Computed values

| crystal | case | theory | remark | Sb 3d core-level binding energy shift relative to substitutional Sb on the Si site in charge state +1 [eV] |
|---|---|---|---|---|
| diamond cubic silicon | Bi_Si–Sb_Si center, charge 0, atom: Sb with 6 Si at 2.52 to 3.20 Å and 1 Bi at 3.14 Å, part of the defect | HSE06 ΔSCF on r²SCAN geometries | such values missed their lab check, which had only other elements; one k-point can split like atoms by about 0.3 eV | -1.13 |